Computed values

Ca2Cu3AgSn4 (P-4m2, no. 115)
functional: r2SCAN
imaginary part of the dielectric constant due to interband transitions at 0.5 eV: 51
imaginary part of the dielectric constant due to interband transitions at 0.75 eV: 31
imaginary part of the dielectric constant due to interband transitions at 1 eV: 18
imaginary part of the dielectric constant due to interband transitions at 1.25 eV: 24
imaginary part of the dielectric constant due to interband transitions at 1.5 eV: 18
imaginary part of the dielectric constant due to interband transitions at 2 eV: 7.6